DFT results

## β-Ga2O3 (C2/m) with Nb on 8.33% of the Ga sites (3.2×10²¹ cm⁻³), periodic array of neutral dopants, site beside 6 O, at the undoped r2SCAN lattice, site symmetry m, no spin-orbit coupling
LAK on r²SCAN geometries results
remark: the same calculation in HSE06 missed its lab check; dopant states pin the Fermi level, so the carrier count is an estimate
absorption-edge blueshift of the pristine host in the rigid-band approximation (RBA) at equivalent electron doping: 0.522 eV
rigid-band conductivity effective mass of the pure host at the same free-electron density: 0.345 m₀
unscreened plasmon energy of the undoped host at matched electron density in the rigid-band approximation (RBA): 1.07 eV

## crystalline germanium (Fd-3m) doped to 1.4×10²¹ cm⁻³ with substitutional thallium (3.12 atomic percent), periodic dopants in charge state q = 0, undoped lattice parameters from r2SCAN, w/o SOC, CB edge taken as E_c(L)
TASK on r²SCAN geometries results
remark: the same calculation in HSE06 missed its lab check
blue shift of the absorption edge: 0.742 eV
optical (conductivity) effective mass of holes: 0.297 m₀
intraband plasma frequency: 2.52 eV

## GaN (P63mc) with O on 6.25% of the N sites (2.7×10²¹ cm⁻³), periodic array of neutral dopants, at the undoped r2SCAN lattice, no spin-orbit coupling
LAK on r²SCAN geometries results
remark: the same calculation in HSE06 missed its lab check
absorption-edge blueshift of the pristine host in the rigid-band approximation (RBA) at equivalent electron doping: 2.174 eV
rigid-band conductivity effective mass of the pure host at the same free-electron density: 0.626 m₀
unscreened plasmon energy of the undoped host at matched electron density in the rigid-band approximation (RBA): 2.46 eV

## InGaZnO4:Ge (R3m, 25% substitution on the In site, [Ge] = 3.1×10²¹ cm⁻³), crystal with separate Ga and Zn layers, neutral dopants in a periodic supercell, undoped r2SCAN lattice parameters, without SOC
HSE06 on r²SCAN geometries results
remark: this method missed its lab check
absorption-edge blueshift of the pristine host in the rigid-band approximation (RBA) at equivalent electron doping: 2.012 eV
rigid-band conductivity effective mass of the pure host at the same free-electron density: 0.637 m₀
unscreened plasmon energy of the undoped host at matched electron density in the rigid-band approximation (RBA): 2.58 eV

## InAs (space group F-43m) doped with 2.8×10²⁰ cm⁻³ Mg occupying 1.56% of the In sublattice, without spin-orbit coupling, r2SCAN+rVV10 cell size and shape kept as before doping, periodically spaced neutral dopants
r²SCAN results
remark: the same calculation in HSE06 missed its lab check
blue shift of the absorption edge: 0.279 eV
optical (conductivity) effective mass of holes: 0.479 m₀
intraband plasma frequency: 0.894 eV

## GaAs (F-43m) at 6.25% Ge occupancy of the As site (1.4×10²¹ Ge atoms per cm³), periodic charge-neutral doping, pristine r2SCAN lattice constants, SOC not included
LAK on r²SCAN geometries results
remark: the same calculation in HSE06 missed its lab check
optical band gap widening of the undoped host with the same number of holes in the rigid-band model: 0.627 eV
optical hole mass with E_F shifted rigidly in the undoped host bands to give the same hole count: 0.453 m₀
unscreened plasma frequency ħω_p (rigid-band model of the undoped host, same hole density): 2.05 eV

## crystalline germanium (Fd-3m) doped to 1.4×10²¹ cm⁻³ with substitutional tellurium (3.12 atomic percent), periodic dopants in charge state q = 0, undoped lattice parameters from r2SCAN, w/o SOC, CB edge taken as E_c(L)
LAK on r²SCAN geometries results
remark: the same calculation in HSE06 missed its lab check
absorption-edge blueshift of the pristine host in the rigid-band approximation (RBA) at equivalent electron doping: 0.635 eV
rigid-band conductivity effective mass of the pure host at the same free-electron density: 0.259 m₀
unscreened plasmon energy of the undoped host at matched electron density in the rigid-band approximation (RBA): 3.81 eV

## heavily doped Ge (Fd-3m) with Sb substituting for 0.781% of the host atoms (3.4×10²⁰ cm⁻³), periodic dopants in charge state q = 0, undoped lattice parameters from r2SCAN, w/o SOC, CB edge taken as E_c(L)
TASK on r²SCAN geometries results
remark: the same calculation in HSE06 missed its lab check
absorption-edge blueshift of the pristine host in the rigid-band approximation (RBA) at equivalent electron doping: 0.375 eV
rigid-band conductivity effective mass of the pure host at the same free-electron density: 0.150 m₀
unscreened plasmon energy of the undoped host at matched electron density in the rigid-band approximation (RBA): 1.77 eV